First-principles data

NbW in Cmmm, #65 / PET-OMAD-S (machine-learned potential) / energy relative to the P21/m structure: 2.73 meV/atom
NaOH in R3m, #160 / r²SCAN+D4 / energy relative to the P21/m structure: 36.93 meV/atom
BaSb$_{2}$ in C2/m, #12 / SCAN (remark: doubtful: it includes the strain energy of another functional's geometry) / energy relative to the P21/m structure: 33.91 meV/atom